Computed values

Hydrogen at an interstitial site adjacent to a magnesium dopant on a boron site in BN (No. 216) (charge -1, spin 1/2, about C3v symmetry, nucleus: N with 3 B at 1.50 to 1.51 Å and 1 Mg at 1.85 Å, 2.0 Å from the atom with the most spin, mean of 3 alike) was studied in DD-PBE0 on HSE06 geometries (remark: this charge is never the stable one), where its ¹⁴N isotropic hyperfine coupling constant equals 14.9 MHz, its ¹⁴N anisotropic hyperfine constant b (A∥ = a + 2b) equals 3.00 MHz, its ¹⁴N quadrupole coupling constant e²qQ/h equals -3.35 MHz and its site spin magnetisation (Voronoi-cell integration) equals 0.048 electrons. Within DD-PBE0 on HSE06 geometries, Mg on Al's site next to Y on Al's site in wurtzite AlN (P63mc) (charge 0, spin 1/2, about Cs symmetry, nucleus: N with 3 Al at 1.85 to 1.88 Å and 1 Y at 2.14 Å, 3.7 Å from the atom with the most spin, mean of 2 alike) is found to have a ¹⁴N isotropic hyperfine coupling constant of 0.68 MHz, a ¹⁴N anisotropic hyperfine constant b (A∥ = a + 2b) of 1.17 MHz, a ¹⁴N quadrupole coupling constant e²qQ/h of -1.05 MHz and a site spin magnetisation (Voronoi-cell integration) of 0.021 electrons. Within r²SCAN on HSE06 geometries, a native nitrogen interstitial adjacent to an iron dopant on a gallium site in wurtzite GaN (charge +2, spin 2, about C1 symmetry, nucleus: N with 1 Fe at 1.93 Å and 3 Ga at 1.96 Å, 1.93 Å from the atom with the most spin) (remark: may be spin-contaminated; in a test radical the isotropic part was over 25% off the all-electron value) is found to have a ¹⁴N isotropic hyperfine coupling constant of 6.78 MHz and a ¹⁴N anisotropic hyperfine constant b (A∥ = a + 2b) of 1.17 MHz.